| crystal | space group | case | method | vibrational energy ħω of Ar in the fixed host (lowest of three modes) [meV] | vibrational energy ħω of Ar in the fixed host (middle of three modes) [meV] | vibrational energy ħω of Ar in the fixed host (highest of three modes) [meV] |
|---|---|---|---|---|---|---|
| Ni3Si | Pm-3m | Ar_{i} defect, another low site, Ar takes a site of Si and pushes that atom out, Ar next to 10 Ni and 2 Si, host Si displaced off the lattice sites, 0.53 Å from the nearest ideal Si site | r2SCAN | 24 | 25 | 35 |